{"compound": "BaPbSn2O6", "space_group": "P4/mmm", "method": "DFT (PBEsol)", "K0 [GPa]": 156}
{"compound": "L12 YIn3", "method": "r2SCAN meta-GGA", "K0 [GPa]": 60}
{"compound": "GeSc4Te7", "space_group": "P-3m1", "method": "rVV10", "K0 [GPa]": 33}
{"compound": "intermetallic CoAuSn8", "space_group": "C222", "method": "PET-OMat-S (machine-learned potential)", "K0 [GPa]": 51}
{"compound": "calcium zinc oxide Ca3ZnO4", "space_group": "Pm-3m", "method": "DFT (PBEsol)", "K0 [GPa]": 125}
{"compound": "intermetallic Pt2LaZn", "space_group": "P4/mmm", "method": "DFT (PBE)", "K0 [GPa]": 106}
{"compound": "C", "space_group": "R-3", "method": "DFT (PBEsol)", "K0 [GPa]": 387, "experiment": "C (diamond, Fd-3m): bulk modulus 443 GPa (polycrystal, CVD diamond)"}
{"compound": "CoNi2GeSi2", "space_group": "Pm", "method": "PET-OMat-S (machine-learned potential)", "K0 [GPa]": 167}
{"compound": "TaSiC2", "space_group": "P3m1", "system": "ordered P3m1 structure with 38% unlike-atom pairs", "method": "PET-OMat-S (machine-learned potential)", "K0 [GPa]": 191}
{"compound": "Nb", "space_group": "Im-3m", "method": "DFT (PBE)", "K0 [GPa]": 168, "experiment": "bulk modulus 168 GPa (adiabatic)"}
{"compound": "titanium nitride TiN", "space_group": "Fm-3m", "system": "cell parameters taken from ZrN", "method": "DFT (PBE)", "K0 [GPa]": 84, "experiment": "unstrained TiN (cubic, Fm-3m): bulk modulus 325 GPa"}
{"compound": "PdCo4", "space_group": "I4/mmm", "method": "MACE-MPA-0 (machine-learned potential)", "K0 [GPa]": 192}
{"compound": "CuSnO2", "space_group": "I4mm", "method": "PBE+D3(BJ)", "K0 [GPa]": 88}
{"compound": "tungsten molybdenum nitride W3Mo5N8", "space_group": "C2/m", "method": "DFT (PBEsol)", "K0 [GPa]": 393}
{"compound": "cesium lithium aluminum iodide Cs2LiAlI6", "space_group": "P4/mmm", "method": "PET-MAD-S 1.6 (machine-learned potential)", "K0 [GPa]": 14}
{"compound": "cesium lithium bismuth oxide CsLiBi2O6", "space_group": "R3", "method": "MACE-MPA-0 (machine-learned potential)", "K0 [GPa]": 44}
{"compound": "Hg2Ca2AsSb", "space_group": "P4mm", "method": "PET-OMat-S (machine-learned potential)", "K0 [GPa]": 29}
{"compound": "cubic ZrO2", "method": "DFT (PBEsol)", "K0 [GPa]": 255, "experiment": "ZrO2 (cubic, Fm-3m): bulk modulus 239 GPa (film, nanostructure, nanocrystalline, 5-10 nm grains, stabilizer-free, derived from indentation, nanoindentation)"}
{"compound": "wurtzite CdSe", "space_group": "P63mc", "method": "r2SCAN+D3(BJ)", "K0 [GPa]": 54, "experiment": "bulk modulus 53 GPa"}
{"compound": "TaSbO5", "space_group": "Cmmm", "method": "DFT (PBEsol)", "K0 [GPa]": 137}
{"compound": "Hf3Zr2C4N", "space_group": "R3m", "method": "SevenNet-l3i5 (machine-learned potential)", "K0 [GPa]": 232}
{"compound": "tin lead germanide SnPbGe2", "space_group": "P-4m2", "method": "MACE-MPA-0 (machine-learned potential)", "K0 [GPa]": 36}
{"compound": "TiVC", "space_group": "P3m1", "method": "PET-OMat-S (machine-learned potential)", "K0 [GPa]": 174}
{"compound": "MoAg", "space_group": "P-6m2", "method": "MACE-MPA-0 (machine-learned potential)", "K0 [GPa]": 152}
{"compound": "BaCa2Bi2", "space_group": "P-3m1", "method": "PET-OMat-S (machine-learned potential)", "K0 [GPa]": 26}
{"compound": "lead hafnium titanium oxide Pb3HfTi2O9", "space_group": "Pm", "method": "MACE-MPA-0 (machine-learned potential)", "K0 [GPa]": 59}
{"compound": "aluminum indium nitride Al2InN3", "space_group": "P-3m1", "method": "DFT (PBEsol)", "K0 [GPa]": 229}
{"compound": "hafnium zirconium ruthenium oxide HfZrRu2O8", "space_group": "C222", "method": "SevenNet-l3i5 (machine-learned potential)", "remark": "not the ground state", "K0 [GPa]": 202}
{"compound": "Al2NP", "space_group": "P-4m2", "method": "DFT (PBEsol)", "K0 [GPa]": 118}
{"compound": "scandium manganese nickel phosphide ScMnNi2P2", "space_group": "Pmn21", "method": "SevenNet-0 (machine-learned potential)", "K0 [GPa]": 143}
{"compound": "hafnium zirconium iodide HfZrI8", "space_group": "P2", "method": "PET-MAD-S 1.6+D3(BJ) (machine-learned potential)", "K0 [GPa]": 12}
{"compound": "cesium potassium magnesium sulfide CsKMgS2", "space_group": "P-4m2", "method": "DFT (PBEsol)", "K0 [GPa]": 30}